Calculated properties

Mg5Zn7O12 [Pm] was studied in r2SCAN+rVV10, where its average electron effective mass equals 0.30 mₑ.
Ge5NbOF15 [P1] was studied in r2SCAN+rVV10, where its incompressibility equals 27 GPa.